## La2Ag3Zn4In (P-4m2)
r2SCAN results
V/N: 21.4 Å³/atom